Simulation summary

r2SCAN+rVV10 predicts that hexagonal SrCaAu<sub>2</sub>As<sub>2</sub>(0001) surface in #187 has a surface energy γ of 1.07 J m⁻².
r2SCAN+U gives the (11-1) surface of Ba2Fe3O6(O2) in C2 (remark: may be polar) a surface energy γ of 0.76 J m⁻².
r2SCAN predicts that monoclinic Be<sub>4</sub>Ga<sub>2</sub>Ge<sub>3</sub>SiN<sub>10</sub>(111) surface in #5 (remark: may be polar) has a surface energy γ of 2.53 J m⁻².
r2SCAN gives the (012) surface of Ba2Sb2Te5 in P212121 a surface energy γ of 0.24 J m⁻².
r2SCAN gives the (110) surface of Ni9Sn in Cmmm a surface energy γ of 2.16 J m⁻².
r2SCAN gives trigonal Y<sub>6</sub>ZnGe<sub>2</sub>S<sub>14</sub>(10-11) surface in #143 (remark: may be polar) a surface energy γ of 0.69 J m⁻².
r2SCAN predicts that tetragonal Fe<sub>6</sub>Al<sub>9</sub>Ge(001) surface in #99 has a surface energy γ of 1.34 J m⁻².
r2SCAN predicts that monoclinic GaTi<sub>2</sub>SbO<sub>8</sub>(111) surface in #14 has a surface energy γ of 0.99 J m⁻².
r2SCAN gives the (001) surface of CrIrO5 in C2 a surface energy γ of 0.98 J m⁻².
r2SCAN predicts that trigonal Mn<sub>4</sub>Co<sub>4</sub>Ni(20-23) surface in #164 has a surface energy γ of 1.90 J m⁻².
r2SCAN predicts that the (105) surface of Fe2Al2Ge in I4/mmm has a surface energy γ of 1.36 J m⁻².
r2SCAN gives a (100)-oriented surface of monoclinic ThC (thorium(IV) carbide) in #12 a surface energy γ of 0.22 J m⁻².
r2SCAN+rVV10 predicts that a (0001)-oriented surface of rhombohedral ZnSnSb<sub>2</sub> (zinc tin antimonide) in #160 has a surface energy γ of 0.37 J m⁻².
r2SCAN gives the (001) surface of Ca4Lu2Mn3Al9 in C2 a surface energy γ of 1.00 J m⁻².
r2SCAN predicts that tetragonal Fe<sub>32</sub>AsS<sub>31</sub>(100) surface in #99 has a surface energy γ of 0.82 J m⁻².
r2SCAN predicts that a (0001)-oriented surface of trigonal Li<sub>2</sub>SiF<sub>6</sub> (lithium silicofluoride) in #150 has a surface energy γ of 0.54 J m⁻².
r2SCAN predicts that tetragonal AgInI<sub>2</sub>(211) surface in #140 has a surface energy γ of 0.09 J m⁻².
r2SCAN predicts that the (10-1) surface of K3TlSc2S6 in C2/m has a surface energy γ of 0.30 J m⁻².
r2SCAN gives the (103) surface of chalcopyrite MgSiAs2 in I-42d a surface energy γ of 0.86 J m⁻².
r2SCAN predicts that the (130) surface of Cs2SiSb2 in Ibam has a surface energy γ of 0.14 J m⁻².
r2SCAN gives T′-lanthanum copper oxide(103) surface (remark: may be polar) a surface energy γ of 1.04 J m⁻².
r2SCAN gives rhombohedral Mn<sub>2</sub>Fe<sub>2</sub>Co(11-20) surface in #166 a surface energy γ of 1.96 J m⁻².
r2SCAN+rVV10 gives rhombohedral In<sub>5</sub>BiSb<sub>3</sub>As(11-23) surface in #160 a surface energy γ of 0.52 J m⁻².
r2SCAN predicts that tetragonal Li<sub>2</sub>LaV<sub>2</sub>O<sub>6</sub>(211) surface in #123 has a surface energy γ of 1.20 J m⁻².
r2SCAN gives hexagonal Ti<sub>4</sub>AlC<sub>3</sub>(10-11) surface in #194 a surface energy γ of 2.32 J m⁻².
r2SCAN predicts that orthorhombic Ca<sub>3</sub>TbAlTi<sub>3</sub>O<sub>12</sub>(011) surface in #73 (remark: perhaps lowered by a distortion) has a surface energy γ of 1.43 J m⁻².
r2SCAN+rVV10 gives a (11-20)-oriented surface of rhombohedral BaCl<sub>2</sub> (barium dichloride) in #166 a surface energy γ of 0.20 J m⁻².
r2SCAN predicts that orthorhombic Zr<sub>3</sub>N(120) surface in #62 has a surface energy γ of 2.17 J m⁻².
r2SCAN predicts that monoclinic Rb<sub>3</sub>K(BF<sub>4</sub>)<sub>4</sub>(20-1) surface in #11 has a surface energy γ of 0.20 J m⁻².
r2SCAN predicts that monoclinic Cu<sub>3</sub>Ti<sub>2</sub>TaO<sub>8</sub>(010) surface in #10 has a surface energy γ of 0.72 J m⁻².
r2SCAN+rVV10 predicts that a (10-1)-oriented surface of monoclinic InSe (indium(II) selenide) in #12 has a surface energy γ of 0.35 J m⁻².
r2SCAN gives the (01-12) surface of Ta6Ni7Sn7 in R3 (no spin) a surface energy γ of 1.91 J m⁻².